Computed values

CaMg2Bi2 in P-3m1, #164, promethium substitutional on calcium
functional: r2SCAN+rVV10 with HSE06 band edges
remark: further charges may be stable; 4f levels left out
(1+/0) charge transition level above the VBM: 0.94 eV
(1+/0) charge transition level below the CBM: 0.18 eV